Computed values

r²SCAN+D4 gives Mo1 S1 Te1 in Pnma a crystal density of 6.49 g/cc, a formation energy ΔEcp relative to the most competing phases of 138 meV per atom and a density of states at the Fermi level of 0.11 per eV per atom.

hybrid DFT (HSE06) gives Al2 La1 O6 Y1 in Imm2 a ΔEf of -3.43 eV per atom.

DFT (r2SCAN) gives Ir1 O4 V1 in I4₁md a crystal density of 8.27 g/cc, a formation energy ΔEcp relative to the most competing phases of 32 meV per atom and a cohesion energy of 5.63 eV per atom.

r²SCAN+U predicts that Hf1 Mn1 O3 in Ibca has a calculated lowest direct bandgap of 2.66 eV and a calculated Eg (with SOC) of 2.66 eV.

DFT (PBE) gives hexagonal Gd₂O₂S in P-3m1 a G-modulus of 59.3 GPa and a Young's modulus (Y) of 151 GPa.

DFT (r2SCAN) gives CaMn2P2 in P-3m1 a mean atomic volume of 19.5 A^3/atom.

DFT (r2SCAN) gives Li4 O5 U1 in I4/m a ΔEf of -2.71 eV per atom. When it is measured, the formation enthalpy is -2639.4 kJ/mol (298.15 K, solution calorimetry).

hybrid DFT (HSE06) gives Ag3 Bi2 Cs1 K2 in R-3m a calculated energy gap of 1.42 eV.